First-principles data

* NaCuC2 in P4/mmm, (110) biaxial strain, ε_∥ = +2%, ε_⊥ = 0: r²SCAN energy relative to the unstrained structure 9.980 meV per atom, avg. in-plane stress (+ = tension) 4.427 GPa
* face-centered cubic gold, -3% uniaxial strain parallel to [001]: PET-MAD-S 1.6 (machine-learned potential) energy relative to the unstrained structure 2.057 meV per atom, longitudinal stress in uniaxial tension (+) or compression (−) -1.094 GPa
* silver lanthanum double molybdate (LaAgMo2O8) in I-4, (001) in-plane biaxial strain of +3%: SevenNet-l3i5 (machine-learned potential) energy relative to the unstrained structure 7.654 meV per atom, avg. in-plane stress (+ = tension) 2.604 GPa
* Al5AsSb4 in R3m, -2.4% biaxial strain in the (0001) plane, other dimensions held: PBEsol energy relative to the unstrained structure 14.75 meV per atom, avg. in-plane stress (+ = tension) -3.648 GPa
* germanium carbide (GeC) in R-3m, (0001) in-plane biaxial strain of -1%: PBEsol+D3(BJ) energy relative to the unstrained structure 4.189 meV per atom, avg. in-plane stress (+ = tension) -4.941 GPa
* Pd2Cl5F3 in Cm, (001) in-plane biaxial strain of -3.6%: PBEsol energy relative to the unstrained structure 11.44 meV per atom, avg. in-plane stress (+ = tension) -2.860 GPa
* LaInTe2 in R3m, -2% uniaxial strain parallel to [11-20]: r²SCAN energy relative to the unstrained structure 1.562 meV per atom, longitudinal stress in uniaxial tension (+) or compression (−) -0.665 GPa
* ZnCdSn3O8 in Cm, uniaxially strained by +1.5% along [010], zero transverse strain: PBEsol+D3(BJ) energy relative to the unstrained structure 2.446 meV per atom, longitudinal stress in uniaxial tension (+) or compression (−) 3.978 GPa
* RbMgAgTe2 in I-4m2, uniaxially strained by +1% along [001], zero transverse strain: r²SCAN energy relative to the unstrained structure 0.354 meV per atom, longitudinal stress in uniaxial tension (+) or compression (−) 0.345 GPa
* zinc-blende Sn0.5Ge0.5, (001) in-plane biaxial strain of +3%: PET-OMat-S (machine-learned potential) energy relative to the unstrained structure 10.13 meV per atom, avg. in-plane stress (+ = tension) 1.832 GPa
* Cu2Ga2STe3 in C2, shear strain of +5.4% between the [100] and [010] directions: MS1 energy relative to the unstrained structure 9.650 meV per atom, shear stress 2.216 GPa
* Si2CGe in Pmm2, -1.5% uniaxial strain parallel to [010]: vdW-DF (remark: doubtful) energy relative to the unstrained structure 2.072 meV per atom
* BaLaNO in R3m, (10-10) in-plane biaxial strain of +1.5%: TM energy relative to the unstrained structure 3.001 meV per atom, avg. in-plane stress (+ = tension) 1.899 GPa
* wolframite-type scandium orthotantalate, (010) in-plane biaxial strain of -0.75%: PBEsol energy relative to the unstrained structure 1.307 meV per atom, avg. in-plane stress (+ = tension) -2.419 GPa
* magnesium carbonate (MgCO3) in P321, -2% uniaxial strain parallel to [0001]: PBEsol energy relative to the unstrained structure 1.927 meV per atom, longitudinal stress in uniaxial tension (+) or compression (−) -2.916 GPa
* Cs2H2FCl3 in Fmm2, +2.4% uniaxial strain along [100]: AM05 energy relative to the unstrained structure 0.633 meV per atom, longitudinal stress in uniaxial tension (+) or compression (−) 0.343 GPa
* CsRb2KH4 in P4/mmm, (001) in-plane biaxial strain of -4.5%: r²SCAN energy relative to the unstrained structure 12.39 meV per atom, avg. in-plane stress (+ = tension) -1.779 GPa
* Cu2CaGeTe4 in I-42m, (100) in-plane biaxial strain of -2.4%: r²SCAN energy relative to the unstrained structure 3.971 meV per atom, avg. in-plane stress (+ = tension) -0.879 GPa
* GeSi3 in Pmmn, +3% biaxial strain in the (001) plane: Tersoff (force field) energy relative to the unstrained structure 16.10 meV per atom, avg. in-plane stress (+ = tension) 4.066 GPa
* AlB2N3 in P-4m2, (001) in-plane biaxial strain of +1%: PET-OMAD-S (machine-learned potential) energy relative to the unstrained structure 2.643 meV per atom, avg. in-plane stress (+ = tension) 5.772 GPa
* CaN2Cl2 in C2/m, (001) in-plane biaxial strain of +1.6%: r²SCAN+D3(BJ) energy relative to the unstrained structure 1.473 meV per atom, avg. in-plane stress (+ = tension) 0.550 GPa
* Ta3WCo2 in Fmm2, (001) in-plane biaxial strain of +0.75%: EAM (force field) energy relative to the unstrained structure 1.606 meV per atom, avg. in-plane stress (+ = tension) 2.225 GPa
* Fr2BaSrF6 in Fm-3m, (111) in-plane biaxial strain of +1%: PET-MAD-S 1.6 (machine-learned potential) energy relative to the unstrained structure 0.652 meV per atom, avg. in-plane stress (+ = tension) 0.427 GPa
* SnBi2Se2Te2 in R3m, (0001) in-plane biaxial strain of -1.6%: GFN1-xTB (tight binding) energy relative to the unstrained structure 2.715 meV per atom, avg. in-plane stress (+ = tension) -1.025 GPa
* ordered Bi2Te1.5S1.5 in Pmn21, shear strain of +2.25% between the [010] and [100] directions: rVV10 energy relative to the unstrained structure 0.058 meV per atom, shear stress -0.005 GPa
* Ba2BeN2 in I4/mmm, +0.75% uniaxial strain parallel to [100]: mBEEF energy relative to the unstrained structure 0.176 meV per atom, longitudinal stress in uniaxial tension (+) or compression (−) 0.615 GPa
* hexagonal chromium disilicide, -3.6% uniaxial strain parallel to [0001]: PBEsol energy relative to the unstrained structure 20.35 meV per atom, longitudinal stress in uniaxial tension (+) or compression (−) -16.01 GPa
* TiGeO4 in Cmmm, -0.75% uniaxial strain along [001]: PET-MAD-S 1.6 (machine-learned potential) energy relative to the unstrained structure 0.760 meV per atom, longitudinal stress in uniaxial tension (+) or compression (−) -3.239 GPa
* Sc9Hf2Zr in Immm, uniaxially strained by -2.25% along [010], zero transverse strain: SevenNet-0 (machine-learned potential) energy relative to the unstrained structure 3.599 meV per atom, longitudinal stress in uniaxial tension (+) or compression (−) -2.086 GPa
* fluorite calcium difluoride, -1.5% uniaxial strain parallel to [110]: r²SCAN energy relative to the unstrained structure 0.991 meV per atom, longitudinal stress in uniaxial tension (+) or compression (−) -1.577 GPa
* Mg4CdZnO6 in P-3m1, -1.6% uniaxial strain parallel to [0001]: r²SCAN energy relative to the unstrained structure 2.485 meV per atom, longitudinal stress in uniaxial tension (+) or compression (−) -4.754 GPa
* CdMgZnSSe2 in Cc, -0.75% uniaxial strain parallel to [010]: r²SCAN energy relative to the unstrained structure 0.253 meV per atom, longitudinal stress in uniaxial tension (+) or compression (−) -0.442 GPa